formula  space group  experiment  method  result
hexagonal GdCuAl intermetallic  P-62m  -  DFT (r2SCAN)  formation energy per atom -0.44 eV atom⁻¹
cubic trisodium hexafluoroaluminate  Fm-3m  -  hybrid DFT (HSE06)  calculated smallest direct gap 8.33 eV
monoclinic Bi2Si2O7  P21/c  -  DFT (r2SCAN)  crystal density 6.36 g/cm3; E_hull (compound itself excluded from the hull) 42 meV per atom; atomization energy per atom 5.32 eV atom⁻¹
cubic Ba2InPaO6 (barium indium protactinium oxide)  Fm-3m  -  DD-r2SCANH with spin-orbit coupling  calculated Eg 5.86 eV
HgPt(CN)2  P21  -  r2SCAN+rVV10  volume 20.7 Å³ per atom
SrMgMn2O4  I-42m  -  DFT (r2SCAN)  maximum spin polarization of the current over all directions 0.0 %; max. AM spin splitting 0.00 eV; average altermagnetic spin splitting 0.000 eV; energy of the lowest non-altermagnetic order relative to the lowest altermagnetic order -9.8 meV per magnetic atom
CaHgGe  P63mc  -  DFT (r2SCAN)  total magnetic moment per atom 0.00 μB/atom
tetragonal cobalt metaborate  I-4  -  r2SCAN+U  total magnetic moment per atom 0.00 μB/atom
Na3AlAs2  Ibam  density 2.8 g/cm³ (orthorhombic, calculated from lattice parameters, X-ray)  DFT (PBE)  crystal density 2.74 g/cm3; E_hull (compound itself excluded from the hull) -34 meV per atom; atomization energy per atom 2.62 eV atom⁻¹
TiCu4Al  F-43m  -  DFT (r2SCAN)  bulk elastic modulus 150 GPa
trigonal LiSr2Mg2N3 (lithium strontium magnesium nitride)  P3m1  -  the RPA on formation and cohesion (on PBEsol's orbitals)  RPA energy of formation ΔEf -0.67 eV atom⁻¹; RPA cohesive energy 3.38 eV atom⁻¹
triclinic Cr2B2O5  P-1  -  r2SCAN+U+rVV10  crystal density 3.54 g/cm3; E_hull (compound itself excluded from the hull) 124 meV per atom